Computed values

## Na₂ZnSiS₄ in No. 7
PET-MAD-S 1.6 (machine-learned potential) results
incompressibility: 30 GPa

## MgHgGe₂P₄ in No. 82, uniaxial strain ε = +2.4% along [001]
WC results
calculated E_gap: 1.05 eV

## Hf₃Pd₅ in No. 123
DFT-PBEsol results
volume per atom: 16.7 Å3/atom

## Pd₂PtNi₉ in No. 123, fixed Fe₂PtNi₉ cell
v2-sregTM results
DOS near E_F (about ±0.4 eV): 1.217 states/eV per atom
spin polarization near the Fermi level: -65.01 %
largest local magnetic moment (spin contribution): 0.748 Bohr magnetons